Calculated properties

Zr3Mo3Ge2Si [#189] was studied in r²SCAN, where its mean atomic volume equals 17.2 A^3/atom.

Within WC, CuGa4AlTe8 [#111] (remark: doubtful: the gap is so narrow that the bands may be inverted) is found to have a direction-averaged hole mass mh (harmonic mean) of 0.743 m0.